Computed values

According to r2SCAN+SOC, ZnSc4P4S (R3m, No. 160) has a conduction-band effective mass of 4.19 m0.
At the r2SCAN level, CaAsPN4 (Cc, No. 9) shows a conduction-band effective mass of 0.61 m0.
According to AM05, CsNO2 (Imm2, No. 44) (remark: doubtful) has a conduction-band effective mass of 5.14 m0.
At the r2SCAN level, BeCN2 (I-4m2, No. 119) shows a conduction-band effective mass of 0.74 m0.
According to r2SCAN, YNbO4 (P2/c, No. 13) has a conduction-band effective mass of 1.99 m0.
According to HLE17, GaAl4N5 (I4/m, No. 87) has a conduction-band effective mass of 0.47 m0.
At the HISS level, Cd2AsCl (I-42d) shows a conduction-band effective mass of 0.16 m0.
At the HISS level, TaMnFeSn (F-43m) shows a conduction-band effective mass of 0.32 m0.
At the PBEsol level, SrBa3S4 (P4/mmm, No. 123) (remark: doubtful) shows a conduction-band effective mass of 0.43 m0.
According to PBEsol+D3(BJ), Na5PS (P4/mmm) has a conduction-band effective mass of 0.16 m0.
At the LDA level, VNO2F6 (Cmmm, No. 65) (remark: doubtful) shows a conduction-band effective mass of 5.15 m0.
According to TM, NaIn2GaI4 (P2/m, No. 10) has a conduction-band effective mass of 0.27 m0.